First-principles data

Task: estimate the r2SCAN+rVV10 result for monoclinic ordered CdSnAs1.5P0.5 (C2).
Answer: C11 94.8 GPa, C12 48.7 GPa, C13 35.5 GPa, C22 84.2 GPa, C23 48.8 GPa and C33 95.3 GPa

Task: estimate the r2SCAN+rVV10 result for monoclinic Na2KCs3I6 (C2/m).
Answer: magnitude of the Na quadrupole coupling constant 0.469 MHz and maximum sodium nuclear quadrupole resonance (NQR) frequency 0.243 MHz

Q: What does r²SCAN give for orthorhombic CrNbTi (Imma)?
A: The number of electrons in occupied 3d states per Ti atom is 2.7, the occupied Ti 3d band center relative to the Fermi level is -1.03 eV, the number of electrons in occupied 4d states per Nb atom is 4.5, the occupied Nb 4d band center relative to the Fermi level is -1.87 eV, the number of electrons in occupied 3d states per Cr atom is 5.1 and the occupied Cr 3d band center relative to the Fermi level is -1.80 eV.

Q: What does r²SCAN give for tetragonal RhNiCaAs2 (I-4m2)?
A: The unscreened plasma energy of the conduction electrons is 3.93 eV, the minimum Drude plasma frequency over polarization directions is 3.64 eV, the lowest plasmon excitation energy is 16.65 eV, the total solar absorptance of an opaque surface is 46 %, the fraction of daylight transmitted by a 10-nm-thick film is 32 % and the width of the photon-energy range with hyperbolic dispersion is 0.00 eV.

Q: What does r²SCAN give for orthorhombic Al2IrCa (Cmcm)?
A: The interband part of Im ε(ω) at a photon energy of 3 eV is 8.8 and the interband part of Im ε(ω) at a photon energy of 5 eV is 4.8.

Q: What does r²SCAN give for cubic Ca6Ge2ON (Fm-3m)?
A: The number of electrons in occupied 4s states per Ge atom is 1.7, the occupied Ge 4s band center relative to the Fermi level is -7.14 eV, the number of electrons in occupied 4p states per Ge atom is 4.2, the occupied Ge 4p band center relative to the Fermi level is -0.78 eV, the number of electrons in occupied 2p states per O atom is 5.4 and the occupied O 2p band center relative to the Fermi level is -3.98 eV.

Task: estimate the r²SCAN result for tetragonal ZnCeSbO (P4/nmm).
Answer: electronic DOS at the Fermi energy 0.030 per eV per atom

Task: estimate the r²SCAN result for orthorhombic AlFeMn (Pnma).
Answer: largest sphere-integrated spin magnetic moment 3.26 μ_B and energy by which the best altermagnetic configuration is favored over the best non-altermagnetic one -53 meV per magnetic atom